compound, space group, system, theory, remark, net μ_spin per cell [μB], largest on-site spin moment [μB]
CsRb3Cd2Sn2, Pm, "neutral Sn vacancy (8-fold site), 32-atom cell", r²SCAN, "doubtful: the moment doesn't fit the electron count, so bands are partly filled on this k-mesh", 0.724, 0.039
Mg3Cd2ZnSe6, P3m1, "Bi substituting for Se (next to 1 Mg and 3 Zn), 1 in 24", TASK, "doubtful: the moment doesn't fit the electron count, so bands are partly filled on this k-mesh", 0.786, 0.262